crystal & system & functional & remark & result \\
\hline
Hf site occupied by Ti in a stack of amorphous HfO$_2$ between two TiN(001) contacts & 2.1 Å from the electrode's outer plane at interface 1, at a site bonded to 1 N + 5 O, 8.6×10¹³ per cm² & LAK & one site in one model & ΔN$_{Bader}$ of the electrode due to the defect (positive for electrons gained) -0.38; Bader charge of the Ti atom 2.11 e \\
vacant O site in a stack of non-crystalline Al$_2$O$_3$ between Mo(110) contacts & 2.5 Å from the electrode's outer plane at interface 2, at a site bonded to 2 Al + 1 Mo, 8.9×10¹³ per cm² & HSE & one site in one model & ΔN$_{Bader}$ of the electrode due to the defect (positive for electrons gained) 0.38 \\
substitutional La at the Si site in an amorphous SiO$_2$ stack between W(110) electrodes with 1.8 extra O/nm² & 9.5 Å from the electrode's outer plane at interface 1, in the amorphous SiO2, at a site bonded to 4 O, 8.8×10¹³ per cm² & LAK & one site in one model; unstable Bader basins & ΔN$_{Bader}$ of the electrode due to the defect (positive for electrons gained) -0.40; Bader charge of the La atom 2.22 e \\
an O vacancy in a stack of monoclinic HfO2(010) between W(110) electrodes & 1.7 Å from the electrode's outer plane at interface 1, at a site bonded to 1 Hf + 2 W, 9.4×10¹³ per cm² & LAK & one site in one model & ΔN$_{Bader}$ of the electrode due to the defect (positive for electrons gained) 1.04 \\
F substituting for O in an orthorhombic Hf$_{0.5}$Zr$_{0.5}$O$_2$ capacitor with W(001) electrodes & 2.2 Å from the electrode's outer plane at interface 2, at a site bonded to 1 W + 2 Zr, 7.5×10¹³ per cm² & LAK & one site in one model & ΔN$_{Bader}$ of the electrode due to the defect (positive for electrons gained) 0.27; Bader charge of the F atom -0.82 e \\
interstitial F in a stack of amorphous HfO2 and amorphous SiO2 between TiN(001) electrodes with 1.7 more O per nm² & 1.8 Å from the electrode's outer plane at interface 1 (with the amorphous HfO2), 8.6×10¹³ per cm² & GGA-PBEsol & one site in one model & ΔN$_{Bader}$ of the electrode due to the defect (positive for electrons gained) -0.53; Bader charge of the F atom -0.75 e \\
oxygen vacancy in TaN(001)/amorphous HfO$_2$/TaN(001) capacitor stack with 4.8 nm⁻² of additional oxygen & 3.8 Å from the electrode's outer plane at interface 2, in the amorphous HfO2, at a site bonded to 3 Hf, 8.0×10¹³ per cm² & LAK & one site in one model & ΔN$_{Bader}$ of the electrode due to the defect (positive for electrons gained) 0.98 \\
interstitial O in a stack of monoclinic HfO2(001) between TaC(001) electrodes & 2.6 Å from the electrode's outer plane at interface 1, 7.5×10¹³ per cm² & LAK & one site in one model; the defect moves or rebonds away from this site & ΔN$_{Bader}$ of the electrode due to the defect (positive for electrons gained) -0.94; Bader charge of the O atom -1.29 e \\
interstitial oxygen in a monoclinic HfO$_2$(010) stack between Mo(110) electrodes & 1.4 Å from the electrode's outer plane at interface 2, 9.4×10¹³ per cm² & r²SCAN & one site in one model & ΔN$_{Bader}$ of the electrode due to the defect (positive for electrons gained) -0.86; nearest-neighbour distance of the O atom (O–Hf) 2.15 Å; Bader charge of the O atom -1.33 e \\
Cl doping on the O site in an amorphous Al$_2$O$_3$ capacitor stack with Ru(0001) electrodes on both sides & 2.0 Å from the electrode's outer plane at interface 1, at a site bonded to 2 Al + 1 Ru, 10.5×10¹³ per cm² & LAK & one site in one model; the defect moves or rebonds away from this site & ΔN$_{Bader}$ of the electrode due to the defect (positive for electrons gained) 0.68; Bader charge of the Cl atom -0.59 e \\
V_O in the a-Al$_2$O$_3$/W(110) stack (two W(110) electrodes, O excess of 6.2 nm⁻²) & 3.8 Å from the electrode's outer plane at interface 1, in the amorphous Al2O3, at a site bonded to 3 Al, 8.8×10¹³ per cm² & LAK & one site in one model; only metastable here; unstable Bader basins & ΔN$_{Bader}$ of the electrode due to the defect (positive for electrons gained) 0.73 \\
substitutional lanthanum on the zirconium site in an orthorhombic Hf$_{0.5}$Zr$_{0.5}$O$_2$ capacitor with TiN(111) top and bottom electrodes & 2.5 Å from the electrode's outer plane at interface 1, at a site bonded to 6 O, 6.3×10¹³ per cm² & r²SCAN & one site in one model & ΔN$_{Bader}$ of the electrode due to the defect (positive for electrons gained) 0.18; nearest-neighbour distance of the La atom (La–O) 2.3 Å; Bader charge of the La atom 1.89 e \\
oxygen vacancy in TaN(001)/amorphous SiO$_2$/TaN(001) capacitor stack with 4.0 nm⁻² of additional oxygen & 3.9 Å from the electrode's outer plane at interface 1, in the amorphous SiO2, at a site bonded to 2 Si, 8.0×10¹³ per cm² & HSE & one site in one model & ΔN$_{Bader}$ of the electrode due to the defect (positive for electrons gained) 0.00; closest Si-Si approach across the vacancy 2.41 Å \\
interstitial F in an Mo(110)-electroded amorphous SiO$_2$ stack with an areal O excess of 1.8 nm⁻² & 5.7 Å from the electrode's outer plane at interface 1, in the amorphous SiO2, 8.9×10¹³ per cm² & HSE & one site in one model & ΔN$_{Bader}$ of the electrode due to the defect (positive for electrons gained) -0.51; nearest-neighbour distance of the F atom (F–Si) 1.58 Å; Bader charge of the F atom -0.87 e \\
Al on Zr's site in a stack of monoclinic ZrO2(010) between TiN(001) electrodes with 5.5 more O per nm² & 3.4 Å from the electrode's outer plane at interface 1, in the monoclinic ZrO2, at a site bonded to 7 O, 9.2×10¹³ per cm² & LAK & one site in one model; the defect moves or rebonds away from this site & ΔN$_{Bader}$ of the electrode due to the defect (positive for electrons gained) -0.38; Bader charge of the Al atom 2.59 e \\
an O vacancy in a stack of amorphous Ta2O5 between TiN(001) electrodes with 5.2 more O per nm² & 4.4 Å from the electrode's outer plane at interface 1, in the amorphous Ta2O5, at a site bonded to 2 Ta, 8.6×10¹³ per cm² & HSE & one site in one model; includes another atom's leaving its site & ΔN$_{Bader}$ of the electrode due to the defect (positive for electrons gained) 0.83; closest Ta-Ta approach across the vacancy 5.82 Å \\
an O vacancy in a stack of amorphous SiO2 between TiN(001) electrodes with 1.7 more O per nm² & 1.9 Å from the electrode's outer plane at interface 2, at a site bonded to 1 Si + 1 Ti, 8.6×10¹³ per cm² & GGA-PBEsol & one site in one model & ΔN$_{Bader}$ of the electrode due to the defect (positive for electrons gained) 0.17 \\
interstitial hydrogen in a monoclinic HfO$_2$(010) stack between Pt(111) electrodes & 1.7 Å from the electrode's outer plane at interface 1, 9.4×10¹³ per cm² & r²SCAN & one site in one model & ΔN$_{Bader}$ of the electrode due to the defect (positive for electrons gained) -0.26; nearest-neighbour distance of the H atom (H–Pt) 1.59 Å; Bader charge of the H atom -0.28 e \\
C doping on the O site in an amorphous HfO$_2$ capacitor stack with Ru(0001) electrodes on both sides & 1.3 Å from the electrode's outer plane at interface 1, at a site bonded to 3 Hf + 1 Ru, 10.5×10¹³ per cm² & GGA-PBEsol & one site in one model; the defect moves or rebonds away from this site; includes another atom's leaving its site & ΔN$_{Bader}$ of the electrode due to the defect (positive for electrons gained) -0.01; Bader charge of the C atom -1.05 e \\
V_O defect in the TiN(001)–a-Al$_2$O$_3$–TiN(001) sandwich & 2.2 Å from the electrode's outer plane at interface 1, at a site bonded to 3 Al + 1 Ti, 8.6×10¹³ per cm² & LAK & one site in one model & ΔN$_{Bader}$ of the electrode due to the defect (positive for electrons gained) 0.14 \\
interstitial B in an Ru(0001)-electroded amorphous SiO$_2$ stack with an areal O excess of 1.1 nm⁻² & 1.4 Å from the electrode's outer plane at interface 1, 10.5×10¹³ per cm² & r²SCAN & one site in one model & ΔN$_{Bader}$ of the electrode due to the defect (positive for electrons gained) 0.55; nearest-neighbour distance of the B atom (B–O) 1.36 Å; Bader charge of the B atom 0.83 e \\